Computed values

According to GGA-PBEsol, a (001)-oriented film of Nb2W (around 10 angstroms thick, outermost niobium swapped out for silicon) has a mean distance to the closest neighbouring atom of 2.610 Å, a geometric thickness (center to center of the outermost atoms) of 7.114 Å and a minimum distance d_min from a substitution site to any atom in the rest of the slab of 2.546 Å.